DFT results

When a random alloy of Lu2Ru1.5Ti0.5O7 in Fd-3m is calculated with r²SCAN, the mean sizes of spin moments in atomic spheres (Ru) is 1.18 μB.
We ran r²SCAN on the random-alloy phase of IrxTi1−xO2 (x = 0.5) in P42/mnm, No. 136 and found that its mean sizes of spin moments in atomic spheres (Ir) is 0.14 μB.
We ran r²SCAN on a random alloy of Zr0.875Cr0.125O2 in P21/c and found that its mean sizes of spin moments in atomic spheres (Cr) is 1.77 μB.
When the random-alloy phase of SnxRh1−xS (x = 0.938) in Pnma, No. 62 is calculated with r2SCAN+rVV10 (remark: The cell didn't keep the structure that is given, since its layers have bonded to each other (one Rh-S contact between them has closed from 3.23 to 2.38 Å), so its values are those of a distorted form), the mean sizes of spin moments in atomic spheres (Rh) is 0.51 μB.
We ran r2SCAN+rVV10 on the random-alloy phase of MgxMn1−xSe (x = 0.25) in P63mc, No. 186 and found that its mean sizes of spin moments in atomic spheres (Mn) is 4.26 μB.
We ran r²SCAN on a random alloy of Ru0.75Co0.25Si in P213 and found that its mean sizes of spin moments in atomic spheres (Ru) is 0.06 μB and its mean sizes of spin moments in atomic spheres (Co) is 1.03 μB.
When the random-alloy phase of Mg(VxAl1−x)2O4 (x = 0.125) in Fd-3m, No. 227 is calculated with r2SCAN+U, the mean sizes of spin moments in atomic spheres (V) is 1.52 μB.
When a random alloy of Ga0.5Fe0.5N in F-43m is calculated with r²SCAN, the mean sizes of spin moments in atomic spheres (N) is 0.08 μB.